Simulation summary

A substitutional oxygen dopant in diamond-cubic Ge (Fd-3m, cubic) (neutral charge state, relaxed off-site O configuration) was studied in r2SCAN, where its distance r(O–Ge) to the 2 nearest Ge atoms adjacent to O or to its site before relaxation equals 1.86 Å and its interatomic distance between O and the 3rd through 4th nearest of the germanium atoms neighboring it or its unrelaxed position equals 2.93 Å.